{"formula": "free-standing (110) slab of polar orthorhombic (Pca21) Hf0.5Zr0.5O2 with 8 cation layers", "case": "polar axis c, Hf and Zr in alternate planes, with 1 × (3 O replaced by 2 N) on each face per 37 Å² cell", "xc": "r2SCAN+rVV10", "remark": "not checked against measurements", "surface energy per unit area (mean of both faces, relative to the crystal and free NH3 and H2O at 0 K) [J/m²]": 4.0, "excess energy over the bulk monoclinic (P21/c) polymorph and free NH3 and H2O molecules at 0 K [meV per cation]": 1180.3, "energy of the parent bulk crystal relative to the bulk monoclinic (P21/c) phase [meV per cation]": 39.3, "substitution energy relative to the bare film per 3 O replaced with 2 N, with NH3 as reactant and H2O as product (negative if favourable) [eV]": 4.618, "magnitude of the vacuum-level step across the film [eV]": 0.35, "change in ionization potential relative to the bare film (from the bulk VBM, averaged over both surfaces) [eV]": -0.32}
{"formula": "substrate-free HfO2 film 2 cation layers thick, cut parallel to the (010) plane of the non-polar Pbcn crystal", "case": "indices based on a 4.9 × 5.7 × 5.2 Å unit cell, bare surfaces", "xc": "PBEsol on r2SCAN+rVV10 geometries", "remark": "not checked against measurements", "surface energy per unit area (mean of both faces) [J/m²]": 1.4, "ΔE vs. bulk monoclinic (P21/c) [meV per cation]": 1217.8, "energy of the parent bulk crystal relative to the bulk monoclinic (P21/c) phase [meV per cation]": 133.1, "magnitude of the vacuum-level step across the film [eV]": 0.00}